First-principles data

| Crystal | Functional | Result |
|---|---|---|
| tetragonal RbAgO(100)/tetragonal AgGaS2(103) heterointerface | r2SCAN+rVV10 with HSE06 band edges | valence-band edge of RbAgO above that of AgGaS2 0.183 eV; conduction-band edge of RbAgO above that of AgGaS2 0.792 eV |
| InSe/Cu2WS4 bilayer | r2SCAN+rVV10 with HSE06 band edges | conduction-band edge of InSe above that of Cu2WS4 -0.221 eV |